Simulation summary

harmonic transition-state theory on optB88-vdW//rev-vdW-DF2 predicts that the reaction Al(C2H5)2* + IrCl(CO)3* → Al(C2H5)2Cl* + Ir(CO)3* on Al/Ir-terminated IrAl(110) (remark: the same calculation in rev-vdW-DF2 missed its lab check on barriers; only an estimate, as no saddle converged) has a log10 of the forward rate coefficient in s⁻¹ per surface site at 200 °C, for unit coverages of the reactants of 13.0, a log10 of the forward rate coefficient in s⁻¹ per surface site at 300 °C, for unit coverages of the reactants of 13.1, a log10 of the forward rate coefficient in s⁻¹ per surface site at 400 °C, for unit coverages of the reactants of 13.1 and a log10(k<sub>rev</sub>/s⁻¹) at 300 °C, per site at unit coverages of 4.7.